1. B3N2P in P3m1, Si_P center, substituted fraction x = 1/4: r2SCAN a 2.759 Å, unit-cell edge length c 7.026 Å, avg. dopant–NN distance (4 neighbors) 1.899 Å, relative change in volume per atom -0.283 %